First-principles data

reaction H3PO4 + SiF2(OH)(NHSiH3) → SiH3(NH2) + SiF2(OH)(OP(O)(OH)2) in water, undissociated species, c = 1 mol/L, pure H2O as implicit solvent only by ωB97M-V/SMD//B3LYP-D4 (remark: checked against only a few measurements) -> ΔrG(25 °C) -10.6 kJ/mol, electronic energy difference ΔEel (products minus reactants) -14.5 kJ/mol
MgCl2(10-14) facet, reaction Mg(CH3CN)2* + 2 Cl* → Mg vacancy + MgCl2(CH3CN)2(g) at a top Mg atom (originally bonded to 5 Cl), 1.56 nm^2 surface supercell by ωB97M-V//r2SCAN+rVV10 (remark: not checked against measurements; a state may be metastable) -> energy change on desorption of the etch product 3.08 eV